* monoclinic hafnium oxide, oxygen-site carbon (C_O), O site (3 × Hf, 2.04–2.14 Å), q = +4: r2SCAN (remark: such values missed their lab check) O 1s BE(defective) − BE(pristine), initial state only, single atom, higher-valued of 2 kinds of site at 2.9 Å from the defect centre 0.96 eV, initial-state O 1s BE shift vs. pristine bulk (one atom, 3.2 Å from defect center) 0.81 eV, initial-state O 1s BE shift vs. pristine bulk (one atom, 3.6 Å from defect center) 0.98 eV, initial-state O 1s BE shift vs. pristine bulk (one atom, 3.7 Å from defect center) 0.89 eV, initial-state O 1s BE shift vs. pristine bulk (one atom, 3.8 Å from defect center) 0.84 eV, initial-state O 1s BE shift vs. pristine bulk (one atom, 4.4 Å from defect center) 1.06 eV
* low quartz (silica), interstitial fluorine atom (F_i), q = +1: r2SCAN (remark: such values missed their lab check; metastable, as the same atoms form a lower defect; a lower, rearranged state exists) initial-state O 1s BE shift vs. pristine bulk (one atom, 3.4 Å from defect center) 0.72 eV, initial-state O 1s BE shift vs. pristine bulk (one atom, 3.5 Å from defect center) 1.38 eV, initial-state O 1s BE shift vs. pristine bulk (one atom, 3.7 Å from defect center) 1.40 eV, initial-state O 1s BE shift vs. pristine bulk (one atom, 3.8 Å from defect center) 1.57 eV